First-principles data

* one Mo atom on free-standing pristine monolayer h-BN, at 2% biaxial tension, where it lands, in a periodic sheet of 72 atoms: r2SCAN+rVV10 E_HOMO vs. vacuum level on the side with the atom -4.33 eV, E_LUMO − E_vac (atom side) -1.44 eV
* NaCl-type MgO with 4 Be substituted for Mg per 16 formula units, one quasi-random cell, (001) film at +1% biaxial strain, space group P1, pseudocubic axes a ≤ b, single domain at 0 K and fixed strain: DFT (PBEsol) (remark: not checked against measurements; r2SCAN+rVV10 misses the rise in permittivity seen in real (Be,Mg)O films) out-of-plane dielectric constant between fields of ±1 MV/cm 9.83, electric-field-induced polarisation normal to the film plane at 1 MV/cm 0.78 μC/cm², volumetric energy storage density (ESD) at 1 MV/cm applied across the film thickness 0.39 J/cm³
* 4H-carborundum, hydrogen–vacancy defect pair (Hᵢ–V_C), 4H polytype, charge 0, spin 1/2, on the quasi-cubic site of C, about Cs symmetry, nucleus: H with 2 Si at 1.56 to 1.75 Å, part of the defect, 1.75 Å from the atom with the most spin: r2SCAN on HSE06 geometries ¹H isotropic hyperfine coupling constant -67.8 MHz, axial component b of the ¹H hyperfine tensor (with A∥ = a + 2b) 21.3 MHz, spin density integrated over the atom's Voronoi cell 0.145 electrons
* low quartz (silicon(IV) oxide), iridium interstitial defect (Irᵢ), charge +1, spin 1, about C2 symmetry, nucleus: O with 2 Si at 1.62 to 1.64 Å, 2.58 Å from the atom with the most spin, mean of 2 alike: DD-PBE0 on HSE06 geometries isotropic hyperfine interaction with the oxygen-17 nucleus -27.5 MHz, b(¹⁷O) in A∥ = a + 2b -3.38 MHz, e²qQ/h for ¹⁷O -5.50 MHz, spin density integrated over the atom's Voronoi cell 0.052 electrons
* reaction AsH₂Cl⁺(g) → AsHCl(g) + H⁺(g): ωB97M-V//ωB97X-D3(BJ) (remark: not checked against measurements) reaction energy for dissociation at 0 K 6.54 eV
* pair of neutral Sb and Xe atoms in vacuum, lowest electronic state found, relative to the separate atoms: scalar-relativistic CCSD(T) (remark: not checked against measurements) interatomic potential at 3.75 Å 0.071 eV, interatomic potential at 4 Å 0.018 eV
* β-trisilicon tetranitride, silicon-site titanium (Ti_Si), charge -1, spin 1/2, about Cs symmetry, nucleus: Ti with 4 N at 1.93 to 1.99 Å, part of the defect and with the most spin: r2SCAN on HSE06 geometries (remark: not checked against measurements) ⁴⁷Ti quadrupolar coupling constant 36.1 MHz
* bare Rh(111), C atom (bonded to O, and to 3 Rh of the surface) of intact adsorbed CO, coverage 1.01 per nm²: RPBE ΔSCF on r2SCAN+rVV10 geometries (remark: not checked against measurements) ΔEB(C 1s) relative to O-bonded C in CO gas with the surface's pre-adsorption work function added -5.95 eV
* the gas-phase dissociative ionization e⁻ + GeMe2Et → GeMeEt⁺ + CH3 + 2 e⁻: PBE0-D3(BJ)//ωB97X-D3(BJ) (remark: not checked against measurements) 0 K thermochemical threshold energy 9.70 eV
* ligand-elimination step MoF* + H* → Mo* + HF* on Mo(321): RPBE//rev-vdW-DF2 (remark: this method puts whole depositions too far uphill) ΔEr (each adsorbed species calculated separately) 1.99 eV
* diamond cubic elemental silicon, hydrogen–silver defect pair (Hᵢ–Ag_Si), net spin 1 μB at charge +1 and 2 μB at charge 0: DD-r2SCAN (remark: the spin is unsure; such values missed their lab check) relaxation energy in charge state +1, from the equilibrium geometry of charge state 0 0.10 eV, Huang–Rhys factor for lattice relaxation after the charge-state change 0 → +1, evaluated in charge state +1 6.8, effective phonon energy ħΩ in charge state +1, along the +1/0 configuration coordinate 14 meV, relaxation energy in charge state 0, from the equilibrium geometry of charge state +1 0.10 eV, Huang–Rhys factor for lattice relaxation after the charge-state change +1 → 0, evaluated in charge state 0 7.2, effective phonon energy ħΩ in charge state 0, along the +1/0 configuration coordinate 15 meV
* glassy InGaZnO₄, O atom (bonded to 2 In and 1 Zn; 3.80 Å from the defect) at interstitial H (charge +1; as a hydroxyl; nearest metals Ga at 2.3 Å, Ga at 2.4 Å, Zn at 2.6 Å, Zn at 2.6 Å and Ga at 2.9 Å): HSE06 on r2SCAN geometries (remark: such values missed their lab check; a learned potential made the glass) oxygen-17 quadrupolar coupling C_Q 3.80 MHz
* H interstitial in amorphous In-Ga-O (In:Ga = 2:1), 180-atom sample no. 4, Fermi level at the conduction band minimum, against ½H2: DD-PBE0 (remark: a learned potential made the glass; not checked against measurements) lowest defect formation energy over all sites, charge state +1 -0.84 eV, minimum formation energy across sites in the -1 charge state, excluding non-hydride configurations at -1 0.24 eV
* amorphous carbon-doped silicon oxide (SiCOH) with a methyl/Si molar ratio of two thirds (represented by Si₂₇C₁₈O₄₅H₅₄), one Xe atom, at one cell's lowest site, centred 2.63 Å from the nearest atom of the undisturbed glass, closest contact Xe to H 2.97 Å: PBE0-D3(BJ) on r2SCAN+rVV10 geometries (remark: not checked against measurements; the glass is a bond-switching model) incorporation energy E_inc (free-gas reference, negative means bound) -0.08 eV
* a-InGaZnO (In:Ga:Zn = 1:1:2), O atom (neighbours Ga at 1.83 Å (which has 4 O), Ga at 1.90 Å (4 O), Zn at 1.92 Å (3 O); 2.69 Å from the defect) at an O vacancy holding two H (charge +1; as two H on metals; the missing O was bonded to 1 Ga and 2 Zn; nearest metals Ga at 1.9 Å, Zn at 2.0 Å, Zn at 2.2 Å, Zn at 3.2 Å and Ga at 3.3 Å): LAK on r2SCAN geometries (remark: a learned potential made the glass; the structure isn't a minimum in HSE06; this form is never the stable one in HSE06) s contribution to the local spin moment in the PAW sphere 0.001 electrons, p-electron spin moment of the atom within its PAW sphere 0.061 electrons
* amorphous TiSi₂O₆ with one added K atom, charge +1, mean over cells: r2SCAN meta-GGA (remark: a learned potential made the glass) Bader charge of K at the highest-energy point of the migration path 0.88 e, M_tot (migration transition state) 0 Bohr magnetons, closest-atom distance from K in the transition-state configuration for migration 2.42 angstrom, strain energy of the glass at the transition state of migration 0.71 eV